Simulation summary

compound	symmetry	system	functional	surface formation energy [J/m2]
Ba2CN2I2	C2/m	(010)-oriented surface, slab thickness = 9.5 Å	r²SCAN	0.27